Within r2SCAN+rVV10, (2,4-dimethylpentadienyl)(ethylcyclopentadienyl)ruthenium adsorbed on amorphous SiO2 with 4.1 F per nm² (0.69 intact molecules per nm²) (remark: not checked against measurements; one small patch, and a learned potential made the glass; the surface is metastable, as it has a lower form) is found to have an adsorbate binding energy E_b (more negative = stronger binding) of -0.74 eV.
Within PBEsol + Boltzmann transport with electron-phonon scattering, B2 GaRu (remark: the same calculation in r2SCAN missed its lab check) is found to have a ρ_ph(295 K) of 10.8 micro-ohm cm and a carrier mean free path of the electrons at 295 K, as the ρλ product over the electron-phonon resistivity of 5.27 nm.
The (Si_Hf–V_O) defect complex in ordered Hf₀.₅Zr₀.₅O₂ in Pc, No. 7 (polar orthorhombic polymorph, (001) planes occupied alternately by hafnium and zirconium, defect of net charge 0 at the oxygen position 2.04 to 2.13 Å from 2 Hf and 2.17 Å from 1 Zr) was studied in DFT (r2SCAN) (remark: such values missed their lab check), where its initial-state O 1s ΔBE referenced to the defect-free host (1 atom, distance to defect center 3.2 Å, algebraic minimum over 2 nonequivalent sites at that distance) equals -0.75 eV, its initial-state ΔE_B(O 1s) w.r.t. perfect crystal (one atom at r = 3.2 Å from defect center, higher-valued of 2 site types at this r) equals -0.48 eV, its initial-state O 1s ΔBE referenced to the defect-free host (1 atom, distance to defect center 3.5 Å, algebraic minimum over 2 nonequivalent sites at that distance) equals -0.04 eV, its initial-state ΔE_B(O 1s) w.r.t. perfect crystal (one atom at r = 3.5 Å from defect center, higher-valued of 2 site types at this r) equals 0.35 eV, its initial-state O 1s ΔBE referenced to the defect-free host (1 atom, distance to defect center 3.6 Å, algebraic minimum over 2 nonequivalent sites at that distance) equals 0.01 eV and its initial-state ΔE_B(O 1s) w.r.t. perfect crystal (one atom at r = 3.6 Å from defect center, higher-valued of 2 site types at this r) equals 0.09 eV.
W(CH₃)(ads) on W(110) was studied in r2SCAN+rVV10//rev-vdW-DF2 (remark: the same calculation in rev-vdW-DF2 missed its lab check), where its ΔE_f (vs. W(s), CH₄(g), H₂(g)) equals 1.37 eV.
Within DFT (r2SCAN), wurtzite Al₀.₈₃Sc₀.₁₇N doped with 4.17% La on the cation sites (unstressed, disorder represented by a single Al₃₈Sc₈La₂N₄₈ quasirandom cell) (remark: the same calculation in r2SCAN+rVV10 missed its lab check) is found to have an ε∞ (E ⊥ c) of 4.84 and an extraordinary component of the high-frequency dielectric tensor, E ∥ c of 4.97.
A random distribution of silicon vacancies in titanium monosilicide in Pnma, No. 62 (6.2 defects per 100 lattice sites, i.e. 12% of the Si sublattice) was studied in DFT (PBEsol), where its atomic RMSD from ideal lattice sites equals 0.07 Å and its largest principal strain against the perfect crystal at equal volume (in any cell, uncertain by up to 2 points) equals 1.0 %.
Within PBE0-D3(BJ)//ωB97X-D3(BJ), LuBr → Lu + Br (gas phase) (remark: not checked against measurements; includes a large, rough spin-orbit shift; an atom's spin-orbit lowering may be too small) is found to have a ΔE_diss(0 K) of 4.84 eV.
Within hybrid DFT (HSE06), Si on N's site in free-standing monolayer h-BN is found to have a most stable charge state for E_F at midgap of 0.00 e, a largest stable q (signed) of 1 e and a most negative stable charge state of -1 e.
Within HSE06-D3(BJ)//r2SCAN+rVV10, the reaction Hf(NMe2)4 → HfC8H24N4(H)* (in which the surface's O-H bond parts, with what it took from the surface in brackets; Hf(NMe2)4 = tetrakis(dimethylamido)hafnium) at a full inhibitor layer of butylamine (bound by BuNH2 + OH* → C4H10N* + H2O; 4.2 per nm²), less one molecule per cell, on OH-terminated amorphous HfO₂ (6.7 OH nm⁻²) (slab cell with a surface area of 1.19 nm²) (remark: not checked against measurements; one patch of a glass that a learned potential made) is found to have an energy of the adsorbed products relative to the separated reactants of -0.93 eV.
the gas-phase reaction BMe2Br → BMe2 + Br was studied in ωB97M-V//PBE0-D3(BJ) (remark: not checked against measurements), where its bond dissociation enthalpy, ΔH_298 equals 441.0 kJ/mol, its ΔG (298 K, 1 bar) equals 401 kJ/mol, its ΔG (500 K, 1 bar) equals 373 kJ/mol and its ΔG (700 K, 1 bar) equals 345 kJ/mol.
the bcc Mo Σ13(510)[001] symmetric tilt GB with H solute (boundary loaded with 1.32 solute atoms per nm²) was studied in RPBE (remark: the same calculation in r2SCAN missed its lab check), where its E_seg at the most stable site (reference: most stable site in bulk Mo, negative = bound) equals -0.94 eV.
Within hybrid DFT (HSE06), a Si dangling bond (backed by three N) with P in place of the Si near the interface of Si3N4 on the polar faces of GaN (N-face (000-1) GaN/a-Si₃N₄ interface 2, 1.0 Å into the Si₃N₄) (remark: one site in one model; this method missed its lab check) is found to have a Fermi contact term of the P-31 hyperfine interaction on the highest-spin-density atom, charge state -1 of 103.0 MHz.